First-principles data

## monoclinic HfO2, pair made of a titanium dopant on a hafnium site and an yttrium dopant on a hafnium site, charge 0, spin 1/2, about C1 symmetry, nucleus: O with 1 Ti at 1.87 Å, 1 Hf at 2.13 Å and 1 Y at 2.46 Å, 2.26 Å from the atom with the most spin
PBEsol on HSE06 geometries results
remark: a lower, rearranged state exists
isotropic hyperfine parameter a for ¹⁷O: -25.1 MHz
anisotropic part b of the ¹⁷O hyperfine interaction (A∥ = a_iso + 2b): -41.2 MHz
e²qQ/h for ¹⁷O: -3.99 MHz
net unpaired spin inside the atomic Voronoi polyhedron: 0.271 electrons